Calculations on a complex of an aluminum substitutional on silicon and an aluminum substitutional on silicon in beta-trisilicon tetranitride (charge -1, spin 1/2, about Cs symmetry, nucleus: Si with 4 N at 1.74 Å, 3.33 Å from the atom with the most spin, mean of 2 alike) with HSE06 hybrid DFT (remark: the isotropic part lacks core polarization) yield a ²⁹Si A-tensor principal component of least magnitude of 1.95 MHz, an intermediate-magnitude principal value of the ²⁹Si hyperfine tensor of 3.56 MHz and a ²⁹Si A-tensor eigenvalue of greatest magnitude of 3.69 MHz.
With HSE06 hybrid DFT, we obtain for a complex of a platinum substitutional and a selenium substitutional in elemental silicon-I (charge 0, spin 1, about C3v symmetry, nucleus: Si with 4 Si at 2.35 to 2.36 Å, 6.0 Å from the atom with the most spin, mean of 3 alike) (remark: the ground state is unsure; sensitive to the k-mesh; the isotropic part lacks core polarization) a ²⁹Si A-tensor principal component of least magnitude of -4.35 MHz, an intermediate-magnitude principal value of the ²⁹Si hyperfine tensor of -4.44 MHz and a ²⁹Si A-tensor eigenvalue of greatest magnitude of -7.05 MHz.
With HSE06 hybrid DFT, we obtain for a complex of a boron substitutional on silicon and lithium at an interstitial site in α-quartz silicon(IV) oxide (P3<sub>2</sub>21, No. 154) (charge -1, spin 1/2, about C1 symmetry, nucleus: Si with 4 O at 1.66 to 1.75 Å and 1 Li at 2.60 Å, with the most spin) (remark: this charge is never the stable one; the isotropic part lacks core polarization) a ²⁹Si A-tensor principal component of least magnitude of -698 MHz, an intermediate-magnitude principal value of the ²⁹Si hyperfine tensor of -706 MHz and a ²⁹Si A-tensor eigenvalue of greatest magnitude of -806 MHz.
With HSE06 hybrid DFT, we obtain for a complex of a boron substitutional on silicon and a sulfur substitutional on carbon in 4H-carborundum (4H polytype, charge 0, spin 1/2, on the hexagonal site of C and the hexagonal site of Si, about Cs symmetry, nucleus: Si with 4 C at 1.88 to 1.90 Å, 2.83 Å from the atom with the most spin) (remark: the cell is far too small for this state; sensitive to the k-mesh; the isotropic part lacks core polarization) a ²⁹Si A-tensor principal component of least magnitude of 0.70 MHz, an intermediate-magnitude principal value of the ²⁹Si hyperfine tensor of 6.71 MHz and a ²⁹Si A-tensor eigenvalue of greatest magnitude of 6.86 MHz.
With HSE06 hybrid DFT, we obtain for a nickel substitutional on silicon in sinoite (disilicon dinitride oxide) (charge +1, spin 5/2, about C1 symmetry, nucleus: Si with 1 O at 1.61 Å and 3 N at 1.71 to 1.76 Å, 3.12 Å from the atom with the most spin) (remark: the isotropic part lacks core polarization) a ²⁹Si A-tensor principal component of least magnitude of 3.64 MHz, an intermediate-magnitude principal value of the ²⁹Si hyperfine tensor of 4.41 MHz and a ²⁹Si A-tensor eigenvalue of greatest magnitude of 4.86 MHz.
With HSE06 hybrid DFT, we obtain for a complex of a carbon substitutional on boron and a silicon substitutional on boron in h-boron nitride (at the measured lattice, charge +1, spin 1/2, about C1 symmetry, nucleus: Si with 3 N at 1.68 to 1.74 Å, part of the defect and with the most spin) (remark: the isotropic part lacks core polarization) a ²⁹Si A-tensor principal component of least magnitude of -852 MHz, an intermediate-magnitude principal value of the ²⁹Si hyperfine tensor of -853 MHz and a ²⁹Si A-tensor eigenvalue of greatest magnitude of -1038 MHz.